Computed values

SevenNet-l3i5 (machine-learned potential) gives Cl substituting for N in CaRhN (P4/mmm) (1 in 8) (remark: doubtful) a substitution energy E_sub of 0.08 eV. DFT-r2SCAN gives a Cu dopant on a Zn site (Cu_Zn) (4-fold site) in KZn4P3 (R-3m, rhombohedral) (on 1 of 16 sublattice sites) a substitution energy E_sub of 0.54 eV. optB86b-vdW gives a Sb dopant on a Ga site (Sb_Ga) in gallium nitride (on 1 of 18 sublattice sites) (remark: doubtful: it includes the strain energy of another functional's geometry) a substitution energy E_sub of 4.43 eV. GAM predicts that a Li dopant on a Cu site (Li_Cu) in delafossite LaCuO2 (on 1 of 8 sublattice sites) (remark: doubtful: it includes the strain energy of another functional's geometry) has a substitution energy E_sub of -1.58 eV. HSE06+D3(BJ) predicts that an I dopant on a Cl site (I_Cl) (site 2 of 3) in TiN3Cl3 (P-1, triclinic) (on 1 of 12 sublattice sites) has a substitution energy E_sub of 0.91 eV. r2SCAN-L predicts that Al substituting for Ge (site 2 of 2) in SnGeTe2 (Pm) (1 in 8) (remark: doubtful: it includes the strain energy of another functional's geometry) has a substitution energy E_sub of -0.07 eV. optB86b-vdW predicts that a Br dopant on a Se site (Br_Se) (next to 6 Pb) in PbSnSe2 (R-3m, rhombohedral) (on 1 of 16 sublattice sites) (remark: doubtful: it includes the strain energy of another functional's geometry) has a substitution energy E_sub of -0.20 eV. DFT-r2SCAN gives a Br dopant on a Se site (Br_Se) (next to 3 Cr and 1 In) in InCr4CoSe8 (I-4m2, tetragonal) (on 1 of 16 sublattice sites) (remark: doubtful: it includes the strain energy of another functional's geometry) a substitution energy E_sub of 0.36 eV. SOGGA11 gives a Hf dopant on a Sc site (Hf_Sc) in Sc2PdAu (P4/mmm, tetragonal) (on 1 of 16 sublattice sites) (remark: doubtful: it includes the strain energy of another functional's geometry) a substitution energy E_sub of 0.41 eV. MACE-MPA-0 (machine-learned potential) predicts that an O dopant on a N site (O_N) in Hf3ZrCN3 (Pm-3m, cubic) (on 1 of 12 sublattice sites) has a substitution energy E_sub of -1.46 eV. DFT (LDA) gives a Te dopant on a Cl site (Te_Cl) (site 1 of 3) in tungsten tetrachloride (C2/m, monoclinic) (on 1 of 24 sublattice sites) (remark: doubtful: it includes the strain energy of another functional's geometry) a substitution energy E_sub of 1.48 eV. vdW-DF2 predicts that a W dopant on a Pt site (W_Pt) in NiAs-type PtSn (on 1 of 16 sublattice sites) (remark: doubtful: it includes the strain energy of another functional's geometry) has a substitution energy E_sub of 2.66 eV. r2SCAN+SOC predicts that Y substituting for La in LaCu2Zn4 (I4/mmm) (1 in 4) has a substitution energy E_sub of -0.25 eV. PET-OMAD-S (machine-learned potential) predicts that a vanadium dopant on a Nb site (next to 12 Cr, 3 Nb and 1 W) in Nb3WCr8 (P3m1, trigonal) (on 1 of 9 sublattice sites) has a substitution energy E_sub of 0.17 eV. DFT-HSE06 gives a Sc dopant on a Hf site (Sc_Hf) in Hf2V3Rh (R-3m, rhombohedral) (on 1 of 8 sublattice sites) (remark: doubtful: it includes the strain energy of another functional's geometry) a substitution energy E_sub of 0.55 eV. DFT-HSE06 predicts that a Ni dopant on a Cu site (Ni_Cu) in chalcopyrite copper aluminum ditelluride (on 1 of 8 sublattice sites) (remark: doubtful: it includes the strain energy of another functional's geometry) has a substitution energy E_sub of 0.04 eV. PET-MAD-S 1.6 (machine-learned potential) gives a W dopant on a Sb site (W_Sb) (site 1 of 2) in Y6Bi2Sb3Te (P-1, triclinic) (on 1 of 9 sublattice sites) a substitution energy E_sub of 6.87 eV. DFT-HSE06 predicts that an Al dopant on a Hg site (Al_Hg) (site 1 of 3) in CdHgTe2 (Pm, monoclinic) (on 1 of 6 sublattice sites) has a substitution energy E_sub of 0.31 eV. DFT-r2SCAN gives N substituting for O (site 1 of 4) in Ba2Ta5O9 (P4/mmm) (1 in 18) a substitution energy E_sub of 1.66 eV. rVV10 gives I substituting for Te (site 1 of 3) in TiPt2Se3Te3 (P3m1) (1 in 12) a substitution energy E_sub of 0.07 eV. MACE-MPA-0 (machine-learned potential) gives Br substituting for Se (6-fold site) in Bi3Se4 (R-3m) (1 in 16) (remark: doubtful: it includes the strain energy of another functional's geometry) a substitution energy E_sub of 0.32 eV. TM gives V substituting for Al (next to 6 Al and 6 Co) in Co2Al5 (P63/mmc) (1 in 20) (remark: doubtful: it includes the strain energy of another functional's geometry) a substitution energy E_sub of 0.61 eV. DFT-r2SCAN predicts that Cd substituting for Sb in RbLi2SbBr6 (R-3) (1 in 4) has a substitution energy E_sub of -0.01 eV. DFT-PBEsol gives a Re dopant on a Mn site (Re_Mn) (site 1 of 2) in ZnMnSiO5 (P-1, triclinic) (on 1 of 4 sublattice sites) (remark: not the ground state) a substitution energy E_sub of 1.08 eV.